First-principles data

| Compound | Symmetry | Case | Theory | Result |
|---|---|---|---|---|
| Bi<sub>2</sub>O<sub>2</sub>Te | I4/mmm | (001) in-plane biaxial strain of +1.6%, no out-of-plane cell relaxation | r²SCAN | mean nearest-neighbour (NN) spacing 2.584 Å; shortest O–neighbor distance in the first coordination shell 2.358 Å; largest O–ligand distance in the first coordination shell 2.358 Å |
| AsTeBr | P6<sub>3</sub>mc | in the AsSeBr lattice | rev-vdW-DF2 | mean nearest-neighbour (NN) spacing 2.789 Å; ⟨d⟩ from the Te site to its 3 NNs 2.743 Å |